Calculated properties

Task: estimate the DFT-PBEsol result for Li-site Al (Al_Li) in ilmenite-type lithium metaniobate (R-3) (1/8 substitution).
Answer: total spin magnetic moment of the cell 2 μ_B and maximum local spin moment 0.142 μ_B